reaction Al(CH3)2* + CuCl* → Al(CH3)2Cl* + Cu* on Al/Cu-terminated η2-CuAl(001) (axes b < c < a) by rev-vdW-DF2 -> length of the breaking Cu-Cl bond in the transition state 2.57 angstrom, dTS(Al-Cl), forming bond 3.17 angstrom, absolute value of the transition-state imaginary frequency, frozen slab 32 1/cm, q_Bader(ads) at the TS -0.48 e, zero-point energy correction to the forward activation energy -0.01 eV